We ran transition-state theory on optB88-vdW//r2SCAN+rVV10 on tricarbonyl(cycloheptatriene)molybdenum adsorbed on a full inhibitor layer of (dimethylamino)trimethylsilane (bound by SiMe3(NMe2) → SiC5H14N* + ½ H2; 2.0 per nm²), less one molecule per cell, on bare Mo(110) (1.54 nm² cell) (remark: not checked against measurements; the adsorbed molecule has taken so much charge that it has all but reacted; with estimated vibrations) and found that its Arrhenius activation energy Ea,des for desorption of the intact molecule, T = 250 °C is 5.11 eV, its lg(k_des/s⁻¹), molecular desorption, T = 150 °C is -39.5, its lg(k_des/s⁻¹), molecular desorption, T = 250 °C is -27.9 and its lg(k_des/s⁻¹), molecular desorption, T = 350 °C is -20.0.